Computed values

When holes in Hf2N2Se (space group P6_3/mmc, #194) is calculated with HSE06 with spin–orbit coupling, the Seebeck coefficient α for a doping density of 1e+18/cm³ at 600 K is 565 uV/K, the Seebeck coefficient α for a doping density of 1e+19/cm³ at 600 K is 368 uV/K, the Seebeck coefficient α for a doping density of 1e+20/cm³ at 600 K is 184 uV/K and the Seebeck coefficient α for a doping density of 1e+21/cm³ at 600 K is 67 uV/K.
We ran r2SCAN with spin–orbit coupling on holes in YPtGe2 (space group Immm, #71) (remark: The undoped crystal's own electrons and holes change the coefficient by 10 μV/K or more up to 10²¹ per cm³ at 300 K, up to 10²¹ at 600 K and up to 10²¹ at 900 K, and the second set's often at heavier doping and lower temperature too. Those values hang on the overlap, and on giving electrons and holes the same relaxation time. HSE06 gives these bands no gap) and found that its Seebeck coefficient α for a doping density of 1e+21/cm³ at 600 K is 7 uV/K.
When holes in SnAs4Se7 (space group P-3m1, #164) is calculated with HSE06 with spin–orbit coupling, the Seebeck coefficient α for a doping density of 1e+21/cm³ at 600 K is 71 uV/K.
When holes in Sr3Ge2N2 (space group P2_1/m, #11) is calculated with HSE06 with spin–orbit coupling, the Seebeck coefficient α for a doping density of 1e+18/cm³ at 600 K is -6 uV/K and the Seebeck coefficient α for a doping density of 1e+19/cm³ at 600 K is -6 uV/K.
We ran r2SCAN with spin–orbit coupling on holes in InTeS (space group P2_1/c, #14) (remark: The undoped crystal's own electrons and holes change the coefficient by 10 μV/K or more up to 10¹⁹ per cm³ at 300 K, up to 10²⁰ at 600 K and up to 10²⁰ at 900 K, and the second set's often at heavier doping and lower temperature too. Those values hang on the gap, and on giving electrons and holes the same relaxation time. r2SCAN usually makes a gap too narrow. HSE06 gives these bands a gap of 0.46 eV) and found that its Seebeck coefficient α for a doping density of 1e+18/cm³ at 600 K is 34 uV/K.
We ran r2SCAN with spin–orbit coupling on electron carriers in TaPtS5 (space group Cmcm, #63) (remark: The undoped crystal's own electrons and holes change the coefficient by 10 μV/K or more up to 10²⁰ per cm³ at 300 K, up to 10²⁰ at 600 K and up to 10²¹ at 900 K, and the second set's often at heavier doping and lower temperature too. Those values, of which some even have their sign reversed, hang on the overlap, and on giving electrons and holes the same relaxation time. r2SCAN can close a real gap. HSE06 gives these bands no gap) and found that its Seebeck coefficient α for a doping density of 1e+18/cm³ at 600 K is 6 uV/K, its Seebeck coefficient α for a doping density of 1e+19/cm³ at 600 K is 6 uV/K and its Seebeck coefficient α for a doping density of 1e+20/cm³ at 600 K is 5 uV/K.
We ran HSE06 with spin–orbit coupling on electrons in alpha-GeTe (space group R3m) and found that its Seebeck coefficient α for a doping density of 1e+18/cm³ at 600 K is -518 uV/K, its Seebeck coefficient α for a doping density of 1e+19/cm³ at 600 K is -347 uV/K, its Seebeck coefficient α for a doping density of 1e+20/cm³ at 600 K is -190 uV/K and its Seebeck coefficient α for a doping density of 1e+21/cm³ at 600 K is -122 uV/K.
We ran r2SCAN with spin–orbit coupling on electrons in Hg5Te4S (space group R3m) (remark: The undoped crystal's own electrons and holes change the coefficient by 10 μV/K or more up to 10¹⁹ per cm³ at 300 K, up to 10²⁰ at 600 K and up to 10²⁰ at 900 K, and the second set's often at heavier doping and lower temperature too. Those values hang on the gap, and on giving electrons and holes the same relaxation time. r2SCAN usually makes a gap too narrow) and found that its Seebeck coefficient α for a doping density of 1e+18/cm³ at 600 K is -9 uV/K.
When electron carriers in Cs2(N3)Br (space group P4/mbm, #127) is calculated with HSE06 with spin–orbit coupling, the Seebeck coefficient α for a doping density of 1e+18/cm³ at 600 K is -576 uV/K, the Seebeck coefficient α for a doping density of 1e+19/cm³ at 600 K is -380 uV/K, the Seebeck coefficient α for a doping density of 1e+20/cm³ at 600 K is -205 uV/K and the Seebeck coefficient α for a doping density of 1e+21/cm³ at 600 K is -74 uV/K.
When electron carriers in Bi4Te5S (space group Cm, #8) is calculated with r2SCAN with spin–orbit coupling (remark: The undoped crystal's own electrons and holes change the coefficient by 10 μV/K or more up to 10¹⁹ per cm³ at 300 K, up to 10¹⁹ at 600 K and up to 10²⁰ at 900 K, and the second set's often at heavier doping and lower temperature too. Those values hang on the gap, and on giving electrons and holes the same relaxation time. r2SCAN usually makes a gap too narrow. HSE06 gives these bands a gap of 0.04 eV), the Seebeck coefficient α for a doping density of 1e+18/cm³ at 600 K is -7 uV/K.
When holes in BaZnGe (space group P6_3/mmc, #194) is calculated with HSE06 with spin–orbit coupling, the Seebeck coefficient α for a doping density of 1e+20/cm³ at 600 K is 2 uV/K.
When holes in Zn2InGaO5 (space group P6_3/mmc, #194) is calculated with HSE06 with spin–orbit coupling, the Seebeck coefficient α for a doping density of 1e+18/cm³ at 600 K is 830 uV/K, the Seebeck coefficient α for a doping density of 1e+19/cm³ at 600 K is 631 uV/K, the Seebeck coefficient α for a doping density of 1e+20/cm³ at 600 K is 434 uV/K and the Seebeck coefficient α for a doping density of 1e+21/cm³ at 600 K is 244 uV/K.
When holes in PbBi4Te7 (space group P-3m1, #164) is calculated with HSE06 with spin–orbit coupling, the Seebeck coefficient α for a doping density of 1e+18/cm³ at 600 K is 24 uV/K.
When electron carriers in Ba3Cd2Sb4 (space group C2/m, #12) is calculated with r2SCAN with spin–orbit coupling (remark: The undoped crystal's own electrons and holes change the coefficient by 10 μV/K or more up to 10²⁰ per cm³ at 300 K, up to 10²⁰ at 600 K and up to 10²⁰ at 900 K, and the second set's often at heavier doping and lower temperature too. Those values hang on the overlap, and on giving electrons and holes the same relaxation time. r2SCAN can close a real gap. HSE06 gives these bands no gap), the Seebeck coefficient α for a doping density of 1e+18/cm³ at 600 K is -8 uV/K.
When holes in La3Si3Cl2 (space group C2/m, #12) is calculated with r2SCAN with spin–orbit coupling (remark: The undoped crystal's own electrons and holes change the coefficient by 10 μV/K or more up to 10²¹ per cm³ at 300 K, up to 10²¹ at 600 K and up to 10²¹ at 900 K, and the second set's often at heavier doping and lower temperature too. Those values, of which some even have their sign reversed, hang on the overlap, and on giving electrons and holes the same relaxation time. r2SCAN can close a real gap. HSE06 gives these bands no gap), the Seebeck coefficient α for a doping density of 1e+18/cm³ at 600 K is -15 uV/K, the Seebeck coefficient α for a doping density of 1e+19/cm³ at 600 K is -15 uV/K, the Seebeck coefficient α for a doping density of 1e+20/cm³ at 600 K is -15 uV/K and the Seebeck coefficient α for a doping density of 1e+21/cm³ at 600 K is -22 uV/K.
When holes in tellurium(VI) oxide (space group C2/m, #12) is calculated with HSE06 with spin–orbit coupling, the Seebeck coefficient α for a doping density of 1e+18/cm³ at 600 K is 842 uV/K, the Seebeck coefficient α for a doping density of 1e+19/cm³ at 600 K is 644 uV/K, the Seebeck coefficient α for a doping density of 1e+20/cm³ at 600 K is 446 uV/K and the Seebeck coefficient α for a doping density of 1e+21/cm³ at 600 K is 252 uV/K.